First-principles data

compound	symmetry	case	theory	surface energy per unit area [J m⁻²]
orthorhombic BaPtZn	No. 62	(101) facet	r2SCAN+rVV10	0.61
BaNi2As2	P4/mmm	(113) surface	r2SCAN	0.71